PET-MAD-S 1.6 (machine-learned potential) gives a (010) slab of molybdenum diphosphide [Cmc2$_1$] (5.6 Å thin film) a surface energy of 1.30 J/m2.

DFT (PBE) predicts that SnSi3CGe3 [Cm] (remark: doubtful: it includes the strain energy of another functional's geometry) has a formation energy of 0.18 eV atom⁻¹.

DFT (PBEsol) gives the (11-20) surface of GaAlN2 [P3m1] (7.9 Å film) an EA of 3.61 eV.

DFT (PBEsol) predicts that a 2D slab of BiSbTe$_3$ has a calculated maximum bandgap in the neighbourhood of the Fermi energy of 0.366 eV and a calculated energy gap between occupied and unoccupied states of 0.366 eV.

DFT (PBEsol) predicts that C substituting for N (site 1 of 4) in α-Si3N4 [P31c] (1 in 16) has a net spin magnetisation per cell of 1 μB and a maximum local spin moment of 0.375 μB.

r2SCAN+rVV10 predicts that a (001) slab of InSc$_4$N$_5$ [I4/m] (4.5 Å thin film) has a calculated direct gap E$_g$,dir of 1.875 eV.

PBE0@PBE gives a (010) slab of GaAl$_3$P$_4$ [Cm] (9.6 Å thin film) a calculated electronic band gap of 3.12 eV.

DFT (PBEsol) gives Be$_4$Te$_3$Se [P-43m] a low-frequency dielectric constant of 8.5.

r2SCAN meta-GGA predicts that ZrPbSe$_2$S [Cm] (remark: doubtful: it includes the strain energy of another functional's geometry) has a mixing energy relative to PbZrS$_3$ and PbZrSe$_3$ in the R3m structure of -16.45 meV atom⁻¹.

PET-OMat-S+D3(BJ) (machine-learned potential) gives a (11-20) slab of AgSrAs [P6$_3$/mmc] (8.9 Å thin film) a surface energy of 1.08 J/m2.

DFT (PBEsol) gives a (010) slab of AlIn$_2$P$_3$ [Imm2] (18.2 Å thin film) an EA of 4.12 eV.

PBEsol+D3(BJ) predicts that the neutral H interstitial in beta-carborundum (supercell size: 54 atoms, chemical potential limit: C-rich) (remark: doubtful: it includes the strain energy of another functional's geometry) has a formation energy of 2.15 eV.

PBE+D3(BJ) gives a 2D slab of Bi$_2$OS$_2$ [P4/nmm] (2 layers thick) a cleavage energy E$_{cl}$ of 0.71 J/m2.

DFT (PBE) gives the (110) surface of GaSb [P4/mmm] (11.6 Å film) a work function Φ of 4.35 eV. In the lab, GaSb (F-43m) shows a work function of 4.76 eV (single crystal, (110) face, p-type).

DFT (PBEsol) gives the (100) surface of WMo2 [Fmmm] (6.3 Å film) an electronic density of states near the Fermi level (within about 0.2 eV) of 1.248 states/eV per atom.

DFT (PBE) predicts that TiZrSiGe [P2$_1$/m] has an electronic density of states near the Fermi level (within about 0.2 eV) of 0.358 states/eV per atom.